Calculated properties

compound, symmetry, system, theory, result
C5 Ti1 Zr4, I4/mmm, -, r2SCAN+SOC, electronic DOS in a window of about ±0.2 eV centered on the Fermi energy 0.124 states/eV per atom
As3 Ga5 Te3, Pmm2, "Cd incorporated on the Ga sublattice (next to 3 As and 1 Te), 1 in 15", DFT-PBEsol, electronic DOS in a window of about ±0.4 eV centered on the Fermi energy 0.125 states/eV per atom
O4 Ti1 V1(010) surface, Pmc21, 8.7 Å film, DFT-HSE06, maximum atom-resolved spin moment 0.783 Bohr magnetons
Mg1 Na2 Se4 Zr1, P2/m, -, MACE-MPA-0 (machine-learned potential), enthalpy of formation -1.29 eV/atom
Pt3 Zn2, R-3m, -, SevenNet-l3i5 (machine-learned potential), wavenumber of the lowest-lying optical phonon at the Brillouin zone centre (negative if imaginary) 44.31 cm^-1
Ag1 Au1 Sc1 Y1, F-43m, "neutral Sc antisite on the Au site, 32-atom cell, from the pure elements", DFT-PBEsol, ΔE_f 2.24 eV
Ag1 B2 C8 Cu1 N8, F-43m, -, revTPSS, calculated band gap 3.21 eV
Ru3Ir3Co, R3m, -, PET-OMat-S (machine-learned potential), average volume per atom 13.8 Å³ per atom
AlB2-type ScB2, P6/mmm, "P substituting for B, 1 in 16", DFT-HSE06, electronic DOS in a window of about ±0.4 eV centered on the Fermi energy 0.225 states/eV per atom
Al3 Cu1 Ti2(10-10) surface, P63/mmc, 4.4 Å film, r2SCAN+D3(BJ), work function Φ 4.14 eV
As1 La4 P1 Sb2, P2/m, "S incorporated on the Sb sublattice (site 2 of 2), 1 in 8", BEEF-vdW, electronic DOS in a window of about ±0.4 eV centered on the Fermi energy 0.185 states/eV per atom
Co1 Pd2(001) surface, I4/mmm, 22.2 Å film, DFT-PBEsol, magnetic moment per atom 0.90 μB per atom
Ga1 S2, P-1, "two-dimensional structure, 2 layers", vdW-DF-cx, hole conductivity effective mass (directional harmonic mean) 2.185 m_0
LaRuSi2, P21/m, "Pt substituting for Ru, 1 in 8", HSE12s, electronic DOS in a window of about ±0.4 eV centered on the Fermi energy 0.292 states/eV per atom
Cu5 Ni4(100) surface, I4/mmm, 11.2 Å film, DFT-r2SCAN, surface energy σ 2.05 J/m²
Nb5Mo4, P-3m1, -, DFT-PBEsol, Debye temperature from elastic wave velocities 388.0 K